Calculated properties

Calculations on Sb_Sc in AlSc (Pm-3m, no. 221) with r2SCAN yield a partial charge on antimony from Bader analysis of -1.21 e, an atomic magnetic moment of antimony of 0 μB, a relaxation volume ΔV_rel of 5.0 Å3, a shortest antimony-aluminum distance of 3.04 Å and a shortest antimony-scandium distance of 3.10 Å.

With r2SCAN, we obtain for interstitial Sb in amorphous Ta4N5 (relaxation started from the biggest holes in the network, averaged over sites) (remark: a learned potential made the glass) a q_Bader(Sb) at the lowest-barrier saddle point of -0.44 e, an atomic volume of Sb from Bader analysis, saddle point of the easiest hop of 24.5 Å3, a local magnetic moment of Sb at the transition state of the lowest-barrier jump of 0 μB and a Sb nearest-neighbor distance in the transition state of the easiest hop of 2.51 Å.

Calculations on Sb diffusing interstitially in RhSi (Pnma, no. 62) (b is the shortest and c the longest lattice vector) with r2SCAN yield a net Bader charge of the Sb atom in the transition state of 0.48 e, a μ(Sb) at the transition state of 0 μB, a relaxation volume at the saddle point of 30.7 Å3, a d_min(Sb-Rh) at the TS of 2.47 Å and a d_min(Sb-Si) at the TS of 2.54 Å.

With r2SCAN, we obtain for Sb on Ge's site next to Sn on Ge's site in diamond-cubic Ge (Fd-3m) (at the measured lattice, charge +1, atom: Sb with 3 Ge at 2.61 Å and 1 Sn at 2.76 Å, part of the defect) a net Bader charge on Sb in the ground state of -0.10 e.

Calculations on Sb_Ta substitutional defect in amorphous Cu50Ta50 (site-averaged) with r2SCAN (remark: a learned potential made the glass) yield an atoms-in-molecules (AIM) charge on Sb of -0.61 e, a VB(Sb) of 21.4 Å3, an on-site magnetic moment of Sb of 0 μB and a separation of the antimony atom from its closest neighbor of 2.59 Å.

With r2SCAN, we obtain for Sb_C in Mo2C (Pbcn, no. 60) a partial charge on antimony from Bader analysis of -0.29 e, an atomic magnetic moment of antimony of 0 μB, a relaxation volume ΔV_rel of 18.6 Å3, a shortest antimony-molybdenum distance of 2.47 Å and a shortest antimony-carbon distance of 2.75 Å.

Calculations on Sb on Zr's site in ZrSi2 (Cmcm) with r2SCAN yield a partial charge on antimony from Bader analysis of 0.18 e, an atomic magnetic moment of antimony of 0 μB, a relaxation volume ΔV_rel of 13.1 Å3 and a shortest antimony-silicon distance of 2.66 Å.